First-principles data

brookite TiO2 [Pbca], +2.25% shear strain between [010] and [001] / r²SCAN / calculated VBM–CBM gap 2.7 eV [observed: unstrained TiO2 (brookite, Pbca): band gap = 3.2 eV (approximate)]
CoNi3Mn [I4mm] / HSEsol / calculated VBM–CBM gap 0.0 eV